Q: What does DFT-HSE06 give for ordered Sn0.5Ge2.5Pb (R3m)?
A: The energy of formation is 0.21 eV/atom.

Task: estimate the PBEsol+D3(BJ) result for La2Na2SSe3 (Cm).
Answer: energy of formation -1.85 eV/atom

Task: estimate the DFT-r2SCAN result for HgSeTe3Zn3 (Amm2).
Answer: energy of formation -0.48 eV/atom

Task: estimate the SevenNet-0 (machine-learned potential) result for cadmium pyroantimonate (C2/m).
Answer: energy of formation -1.25 eV/atom

Task: estimate the MACE-MPA-0 (machine-learned potential) result for Al3AsInPSb2 (Cm).
Answer: energy of formation -0.27 eV/atom

Task: estimate the DFT-HSE06 result for Mg2O4SnZn (Pmm2) (remark: doubtful: it includes the strain energy of another functional's geometry).
Answer: energy of formation -1.81 eV/atom

Task: estimate the rev-vdW-DF2 result for CaZr2Pt2 (I4/mmm).
Answer: energy of formation -0.83 eV/atom

Q: What does DFT-PBEsol give for AuGa5Zr3 (P-62m)?
A: The energy of formation is -0.53 eV/atom.

Q: What does DFT (LDA) give for Cs2PbSb2 (Ibam) (remark: doubtful: it includes the strain energy of another functional's geometry)?
A: The energy of formation is -0.29 eV/atom.

Q: What does DFT-PBEsol give for Au5Se (P-62m)?
A: The energy of formation is 0.12 eV/atom.

Task: estimate the DFT-r2SCAN result for AlGaHgSe3Te (P1).
Answer: energy of formation -0.64 eV/atom

Q: What does r²SCAN+D3(BJ)+SOC give for BaRh2Sb2 (I4/mmm)?
A: The energy of formation is -0.76 eV/atom.

Q: What does MACE-MPA-0 (machine-learned potential) give for CuNiSr2 (R3m)?
A: The energy of formation is -0.10 eV/atom.

Q: What does DFT-PBEsol give for Sn2Pb3GeTe6 (P1)?
A: The energy of formation is -0.29 eV/atom.

Q: What does SCAN+rVV10 give for InMg2N (R-3m)?
A: The energy of formation is -0.65 eV/atom.

Task: estimate the DFT-r2SCAN result for Sn7S5SeTe (R3m).
Answer: energy of formation -0.38 eV/atom